{"compound": "B2F7Na", "space_group": "C2/c", "method": "HSE06", "theoretical electronic band gap [eV]": 10.46}
{"compound": "Na4O3Rb2", "space_group": "P-3m1", "method": "HSE06", "theoretical electronic band gap [eV]": 2.40}
{"compound": "BSnTi2", "space_group": "Cmcm", "method": "r2SCAN", "theoretical electronic band gap [eV]": 0.00}
{"compound": "I2Mn2Se", "space_group": "I-4m2", "method": "r2SCAN", "theoretical electronic band gap [eV]": 2.67}
{"compound": "AcLaNiO4", "space_group": "I4mm", "method": "r2SCAN+U", "theoretical electronic band gap [eV]": 1.93}
{"compound": "1T-Li2MnO2", "method": "HSE06", "theoretical electronic band gap [eV]": 4.34}
{"compound": "GaI2InTe2", "space_group": "P3m1", "method": "HSE06", "theoretical electronic band gap [eV]": 1.56}
{"compound": "Cu3S2Tl", "space_group": "C2/m", "method": "r2SCAN+rVV10", "theoretical electronic band gap [eV]": 0.54}
{"compound": "BRbSe3Sn", "space_group": "Cm", "method": "HSE06", "theoretical electronic band gap [eV]": 2.75}
{"compound": "GaO4V", "space_group": "Cmcm", "method": "HSE06", "theoretical electronic band gap [eV]": 4.76}
{"compound": "KNaTe", "space_group": "P63/mmc", "method": "r2SCAN", "theoretical electronic band gap [eV]": 2.32}
{"compound": "Cs3Au3Sb2", "space_group": "R-3m", "method": "r2SCAN+rVV10", "theoretical electronic band gap [eV]": 1.41}